Computed values

2H-gallium arsenide(112̄0) surface, 6.0 Å slab by GGA-PBEsol -> surface energy 0.6 J/m2; vs lab value: GaAs (zinc-blende, F-43m): surface energy = 0.86 J/m² ((110) face)